Calculated properties

## HfTi2N2 (R-3m)
r2SCAN results
cell volume per atom: 12.1 Å3/atom